[DFT (PBEsol)] CoIr₃ (Pmmm), Ru_Co, 25% Ru substitution: electronic density of states near the Fermi level (within about 0.4 eV) = 1.083 states/eV per atom, spin polarization around the Fermi energy = -2.60 %, net spin magnetization integrated over the cell = 2.565 μ_B, maximum spin magnetic moment on a single atom = 1.171 μ_B